Q: What does PBEsol give for Co3Ni2Si10 (R-3m, #166) (-2% axial strain in the [1-100] direction)?
A: The volume is 12.5 Å³ per atom.